Calculations on the (010) surface of ZnAs (space group Pbca) (ending in Zn over As) with DFT (r2SCAN) yield an outer atoms move out from slab middle (Zn) of -0.73 Å.